Simulation summary

Zn impurity at the bcc-Mo Σ19(116)[1-10] STGB, one solute per 0.61 nm² of boundary area
functional: RPBE
remark: the same calculation in r2SCAN missed its lab check
segregation energy from a substitutional site in bulk Mo (negative if bound) (most stable site): -0.84 eV